At the r²SCAN on HSE06 geometries level, Al on Si's site next to Ti on Hf's site in HfSiO4 in I41/amd (charge 0, spin 1/2, about Cs symmetry, nucleus: O with 1 Si at 1.63 Å and 2 Hf at 2.11 to 2.29 Å, 2.85 Å from the atom with the most spin, mean of 2 alike) (remark: the sign means little, as η is near 1) shows a CQ(¹⁷O) of 2.61 MHz.
According to r²SCAN on HSE06 geometries, the complex formed by a niobium-on-zirconium substitution and a fluorine-on-oxygen substitution (Nb_Zr–F_O) in monoclinic ZrO₂ (charge 0, spin 1, on the O site with 3 Zr at a mean 2.09 Å, about C1 symmetry, nucleus: O with 2 Zr at 2.04 to 2.07 Å and 1 Nb at 2.13 Å, 2.13 Å from the atom with the most spin) has a CQ(¹⁷O) of 0.58 MHz and an atomic spin population (Voronoi partitioning) of 0.034 electrons.
According to r²SCAN on HSE06 geometries, a titanium-on-magnesium substitution (Ti_Mg) in MgO (charge 0, spin 1, about C2h symmetry, nucleus: O with 6 Mg at 2.10 to 2.11 Å, 4.7 Å from the atom with the most spin, mean of 12 alike) has a CQ(¹⁷O) of 0.09 MHz and an atomic spin population (Voronoi partitioning) of 0.001 electrons.
At the r²SCAN on HSE06 geometries level, Ir on In's site in bixbyite In2O3 in Ia-3 (charge +3, spin 3/2, on the In site with 6 O at a mean 2.18 Å, about S6 symmetry, nucleus: O with 1 Ir at 1.93 Å and 3 In at 2.27 to 2.38 Å, 1.93 Å from the atom with the most spin, mean of 6 alike) shows a CQ(¹⁷O) of -4.39 MHz and an atomic spin population (Voronoi partitioning) of 0.167 electrons.
According to r²SCAN on HSE06 geometries, Si on Al's site next to Si on Al's site in theta-Al2O3 in C2/m (charge -1, spin 1/2, on the Al site with 4 O at a mean 1.77 Å and the Al site with 6 O at a mean 1.93 Å, about Cs symmetry, nucleus: O with 1 Si at 1.70 Å and 2 Al at 1.82 to 1.88 Å, 1.7 Å from the atom with the most spin, mean of 2 alike) (remark: this charge is never the stable one) has a CQ(¹⁷O) of 3.34 MHz and an atomic spin population (Voronoi partitioning) of 0.084 electrons.
According to r²SCAN on HSE06 geometries, the complex formed by a phosphorus-on-silicon substitution and an aluminum-on-silicon substitution (P_Si–Al_Si) in Si₂N₂O in Cmc2₁ (charge -1, spin 1/2, about C1 symmetry, nucleus: O with 1 P at 1.61 Å and 1 Al at 1.78 Å, 1.61 Å from the atom with the most spin) (remark: this charge is never the stable one) has a CQ(¹⁷O) of -4.64 MHz and an atomic spin population (Voronoi partitioning) of 0.186 electrons.
According to DD-PBE0 on HSE06 geometries, the complex formed by an yttrium-on-hafnium substitution and a fluorine-on-oxygen substitution (Y_Hf–F_O) in monoclinic HfO₂ (charge +1, spin 1/2, on the O site with 3 Hf at a mean 2.08 Å, about C1 symmetry, nucleus: O with 3 Hf at 2.04 to 2.16 Å, 2.83 Å from the atom with the most spin) (remark: the sign means little, as η is near 1) has a CQ(¹⁷O) of -1.08 MHz.
At the r²SCAN on HSE06 geometries level, Ir on Zn's site in wurtzite ZnO in P63mc (charge +2, spin 1/2, about Cs symmetry, nucleus: O with 1 Ir at 1.92 Å and 3 Zn at 2.03 to 2.11 Å, 1.92 Å from the atom with the most spin) (remark: sensitive to the k-mesh) shows a CQ(¹⁷O) of 5.20 MHz and an atomic spin population (Voronoi partitioning) of 0.085 electrons.
According to r²SCAN on HSE06 geometries, an antimony-on-lanthanum substitution (Sb_La) in hexagonal La₂O₃ (charge -1, spin 1/2, about Cs symmetry, nucleus: O with 5 La at 2.43 to 2.82 Å, 2.8 Å from the atom with the most spin) (remark: this charge is never the stable one; the sign means little, as η is near 1) has a CQ(¹⁷O) of 0.33 MHz.
According to PBEsol on HSE06 geometries, the complex formed by a tungsten-on-hafnium substitution and a lanthanum-on-zirconium substitution (W_Hf–La_Zr) in HfZrO₄ in Pc (polar orthorhombic phase, Hf and Zr in alternate (001) planes, charge -2, spin 3/2, about C1 symmetry, nucleus: O with 2 Zr at 2.01 to 2.14 Å and 1 W at 2.06 Å, 2.06 Å from the atom with the most spin) (remark: the sign means little, as η is near 1) has a CQ(¹⁷O) of -2.09 MHz.
According to r²SCAN on HSE06 geometries, the complex formed by a germanium-site vacancy and a hafnium-on-germanium substitution (V_Ge–Hf_Ge) in alpha-quartz GeO₂ (charge -1, spin 1/2, about C1 symmetry, nucleus: O with 1 O at 1.31 Å and 1 Hf at 2.57 Å, part of the defect and with the most spin) has a CQ(¹⁷O) of 17.3 MHz and an atomic spin population (Voronoi partitioning) of 0.636 electrons.
At the r²SCAN on HSE06 geometries level, Mg on Ga's site next to O on P's site in zinc-blende GaP in F-43m (charge -1, spin 1/2, about Cs symmetry, nucleus: O with 2 Ga at 1.94 Å and 1 Mg at 2.00 Å, part of the defect, 2.89 Å from the atom with the most spin) shows a CQ(¹⁷O) of -5.36 MHz and an atomic spin population (Voronoi partitioning) of 0.095 electrons.
According to r²SCAN on HSE06 geometries, Ge on Ga's site next to interstitial O in β-Ga2O3 in C2/m (charge 0, spin 1/2, on the Ga site with 4 O at a mean 1.84 Å, about C1 symmetry, nucleus: O with 3 Ga at 1.86 to 1.95 Å and 1 O at 2.00 Å, 2.0 Å from the atom with the most spin) (remark: this charge is never the stable one) has a CQ(¹⁷O) of -1.05 MHz and an atomic spin population (Voronoi partitioning) of 0.334 electrons.
According to DD-PBE0 on HSE06 geometries, N on O's site next to P on Si's site in ZrSiO4 in I41/amd (charge -1, spin 1/2, about C1 symmetry, nucleus: O with 1 Si at 1.61 Å and 2 Zr at 2.19 to 2.22 Å, 2.22 Å from the atom with the most spin) (remark: this charge is never the stable one; the sign means little, as η is near 1) has a CQ(¹⁷O) of -2.74 MHz.
At the r²SCAN on HSE06 geometries level, a ruthenium-on-titanium substitution (Ru_Ti) in antiferrodistortive SrTiO₃ (charge -1, spin 1/2, about C4h symmetry, nucleus: O with 2 Ti at 1.93 to 1.99 Å and 2 Sr at 2.67 to 2.68 Å, 4.47 Å from the atom with the most spin, mean of 4 alike) (remark: some of the distortion may be the host's own) shows a CQ(¹⁷O) of -0.90 MHz and an atomic spin population (Voronoi partitioning) of 0.004 electrons.
At the r²SCAN on HSE06 geometries level, the complex formed by an oxygen-site vacancy and a gallium-on-titanium substitution (V_O–Ga_Ti) in rutile (TiO₂) (charge 0, spin 1/2, about C1 symmetry, nucleus: O with 3 Ti at 1.86 to 2.02 Å, 2.02 Å from the atom with the most spin) (remark: the defect's images may have set the spin's place; the sign means little, as η is near 1) shows a CQ(¹⁷O) of -1.19 MHz.